Simulation summary

Formula	Symmetry	Method	Remark	net magnetic moment μ [Bohr magnetons per atom]
tetragonal TiPd₈Zn₇	P4/mmm	DFT (r2SCAN)	-	0.00
hexagonal Al₂Mo₃N₆	P6₃/mcm	DFT (r2SCAN)	-	0.00
orthorhombic RbKAgSeCl	Cmc2₁	r2SCAN+rVV10	-	0.00
rhombohedral CdAlSbS	R3m	HSE06+D3	-	0.00
monoclinic chromium diselenide (CrSe₂)	C2/m	DFT (r2SCAN)	the magnetic order is undecided	0.00
tetragonal MnCo₄Ge₆	I4̄2m	DFT (r2SCAN)	the magnetic order is undecided	0.45
monoclinic Lu₂CrO₆	P2₁/m	r2SCAN+U	-	0.00
rhombohedral LaNi₄	R3̄m	DFT (r2SCAN)	the magnetic order is undecided	0.22
tetragonal Sc₃SiSb	I4/mmm	DFT (r2SCAN)	the magnetic order is undecided	0.04
monoclinic Ba₂₄IrO(BO₂)(BO₃)₇P₇	Cm	DFT (r2SCAN)	-	0.00
BaY2Sc2Ru2Sn	Cmcm	r2SCAN+rVV10	-	0.00
cubic cesium orthophosphate (Cs₃PO₄)	P2₁3	DFT (r2SCAN)	-	0.00